Computed values

When the band of the Hf-N stretch of N bonded to two C and Hf (mixed with the skeletal bend at N bonded to two C and Hf; the lower in wavenumber of 2 such; one mode per cell) at the reacting site after the step O-H* + HfCp(NMe2)3 → O-Hf(C5H5)(NMe2)2* + HNMe2 on SiO₂(101) (α-cristobalite, 4.9 single silanols/nm²) (simulation cell of 1.6 nm²) is calculated with GGA-PBEsol (remark: not checked against measurements; the product may have lower forms), the surface-normal component of the infrared intensity per cell is 0.3 km/mol.